Simulation summary

Calculations on YTiSi [P4/nmm, no. 129] with PET-OMat-S (machine-learned potential) yield a wavenumber of the lowest-lying optical phonon at the Brillouin zone centre (negative if imaginary) of 121.5 cm^-1.
Calculations on MnRhF$_{6}$ [R$\bar{3}$, no. 148] (on the lattice of CoRhF6) with PBEsol yield a wavenumber of the lowest-lying optical phonon at the Brillouin zone centre (negative if imaginary) of 119.0 cm^-1.
With PBEsol, we obtain for ordered Ba$_{1.5}$Sr$_{0.5}$GeTe$_{4}$ [Pm, no. 6] a wavenumber of the lowest-lying optical phonon at the Brillouin zone centre (negative if imaginary) of -34.39 cm^-1.
With PBEsol, we obtain for V5RuSi2 [P-4m2] a wavenumber of the lowest-lying optical phonon at the Brillouin zone centre (negative if imaginary) of 198.2 cm^-1, a phonon-limited basal-plane resistivity at room temperature of 49.17 μΩ-cm, a c-axis electron-phonon resistivity at room temperature of 39.33 μΩ-cm, an electron-phonon coupling strength λ of 0.373 and an electron mean free path (EMFP) at room temperature of 3.853 nm.